Simulation summary

According to r2SCAN+rVV10, a substitutional iron impurity at the iridium site (next to 8 Ir and 4 Rh) in tetragonal RhIr6V in P4/mmm, #123 (1 in 24) has a D(E) averaged from about 0.4 eV below to about 0.4 eV above EF of 0.851 states/eV per atom, a spin polarisation near the Fermi level of -1.06 %, a M_tot per cell of 4.209 μB and a largest local spin magnetic moment μ_spin of 3.239 μB.
According to DFT (PBEsol), the (010) surface of BaVSn2F8 in P-1 (11.0 Å film) has a net spin moment of 0.25 Bohr magnetons per atom.